[rSCAN] K2PtC2 in P-3m1, trigonal: mean electron effective mass = 0.25 m_e
[PBE] Ga2SbAs in P-4m2, tetragonal, 3/3 superlattice (remark: doubtful: the k-mesh, or the interpolation on it, may be too coarse): elastic Debye temperature = 270.0 K
[PET-OMat-S (machine-learned potential)] Pb4MnFeSe4Te2 in P3m1, 1 + 1 superlattice: formation energy = -0.3 eV/atom
[r2SCAN] SrSeS in Cmme, 2 + 2 superlattice: mean electron effective mass = 0.79 m_e
[PBEsol] Ca2Mg2As2IBr in Pmm2, 1 + 1 superlattice: mean distance from Br to its 4 nearest neighbours = 2.869 Å
[PBEsol] CsRbCu2S4 in C2/m, monoclinic, 2/2 superlattice: formation energy = -0.6 eV/atom
[HSE06] MoTe2, sheet, bilayer, parallel stacking, Te over Te: ionization energy = 5.2 eV
[PBEsol] Al3Ga3P2As2Sb2 in Pm, 1 + 1 superlattice: volume = 24 Å³/atom